Within PBEsol, AuIn4Ni3 (Im-3m) (remark: without LO-TO splitting) is found to have a highest zone-center phonon of 199 cm-1.
Pt3VZn2 (P4/mmm) was studied in PET-OMat-S (machine-learned potential) (remark: without LO-TO splitting), where its highest zone-center phonon equals 282 cm-1.
CdPbS4Sr2 (P2/m) was studied in PBEsol (remark: without LO-TO splitting), where its highest zone-center phonon equals 264 cm-1.
BY2 (R-3m) was studied in HSE06 (remark: without LO-TO splitting), where its highest zone-center phonon equals 450 cm-1.
Ba2O6SrW (Fm-3m) was studied in r2SCAN+D3(BJ)-ATM (remark: without LO-TO splitting), where its highest zone-center phonon equals 856 cm-1.
Within AM05, HfZr2 (P6/mmm) (biaxial ε_∥ = -1%, (0001) plane) (remark: without LO-TO splitting) is found to have a highest zone-center phonon of 174 cm-1.
In2GaAlAs4 (P-4m2) was studied in LDA (remark: without LO-TO splitting), where its highest zone-center phonon equals 360 cm-1.
Within PET-OMat-S (machine-learned potential), KNaIn2Si2 (P4mm) (remark: without LO-TO splitting) is found to have a highest zone-center phonon of 248 cm-1.